Computed values

* LiCu3TiSe4 in P-43m: PET-MAD-S 1.6 (machine-learned potential) (remark: without LO-TO splitting) highest zone-center phonon 342 cm⁻¹
* TaMoGe2Si2 in Amm2: PBEsol longitudinal speed of sound in a polycrystal 6.543 km/s, transverse speed of sound in a polycrystal 4.080 km/s, elastic Debye temperature 547.6 K
* NaInSiF6 in P312: PBEsol bulk modulus 27 GPa
* Pb2FeNbO6 in P4/mmm: r²SCAN magnetic moment 0.48 μB per atom
* Sn2PbSi in C2, on the lattice of Sn2GeSi: PBEsol mean distance to the nearest neighbour 2.452 Å, mean distance from the Pb site to its 4 nearest neighbours 2.701 Å
* Y2ScAg3 in P4/mmm, using the Y2ScCu3 cell parameters: WC calculated band gap 0.00 eV
* Tl3InP2Sb2 in C2: PBEsol volume 31.1 Å³ per atom
* Mg2Si2P3Sb in C2, on the lattice of Mg2Si2P3As: GW (G₀W₀@LDA) calculated smallest direct gap 1.387 eV